DFT results

With ωB97X-D3(BJ), we obtain for gaseous Lu(OH)3⁺ (doublet, cation of: trihydroxolutetium) a length of the shortest bond between central Lu and ligand O of 1.915 Å, a longest center-to-ligand Lu–O distance of 2.053 Å, a smallest O–Lu–O valence angle of 67 ° and a maximum O-Lu-O angle of 119 °.